{"formula": "Sr2AgBi", "sg": "Fm-3m, No. 225", "case": "neutral Sr monovacancy (V_{Sr}), 32-atom cell, chemical potentials of the pure elements", "xc": "PET-OMAD-S (machine-learned potential)", "defect formation energy [eV]": 2.1}
{"formula": "MgCd2Zn5O8", "sg": "Pm, No. 6", "case": "neutral O self-interstitial (O_{i}), 32-atom cell, chemical potentials of the pure elements", "xc": "r2SCAN meta-GGA", "defect formation energy [eV]": 1.6}
{"formula": "LaRuCoB2", "sg": "I-4m2, No. 119", "case": "neutral B-on-Ru antisite defect (B_{Ru}), 25-atom cell, chemical potentials of the pure elements", "xc": "BLYP", "remark": "doubtful: it includes the strain energy of another functional's geometry", "defect formation energy [eV]": 2.1}
{"formula": "ScInGaN3", "sg": "Cc, No. 9", "case": "neutral In monovacancy (V_{In}), 36-atom cell, chemical potentials of the pure elements", "xc": "OFR2", "remark": "doubtful: it includes the strain energy of another functional's geometry", "defect formation energy [eV]": 6.1}
{"formula": "InGaAsSb", "sg": "Pmm2, No. 25", "case": "neutral In-on-As antisite defect (In_{As}) (site 3 of 3), 24-atom cell, chemical potentials of the pure elements", "xc": "PET-OMat-S (machine-learned potential)", "defect formation energy [eV]": 1.6}
{"formula": "SiGe", "sg": "R3m, No. 160", "case": "neutral Ge-on-Si antisite defect (Ge_{Si}) (site 5 of 8), 48-atom supercell, Si-rich conditions", "xc": "DFT (PBEsol)", "defect formation energy [eV]": 0.0}
{"formula": "Y2AuIn8", "sg": "P4/mmm, No. 123", "case": "neutral Y self-interstitial (Y_{i}), 33-atom cell, chemical potentials of the pure elements", "xc": "DFT (PBEsol)", "remark": "doubtful", "defect formation energy [eV]": -0.2}
{"formula": "Sc4PS4", "sg": "I4/m", "case": "neutral Sc vacancy, 36-atom cell, from the pure elements", "xc": "DFT-LDA", "remark": "doubtful: it includes the strain energy of another functional's geometry", "defect formation energy [eV]": 4.3}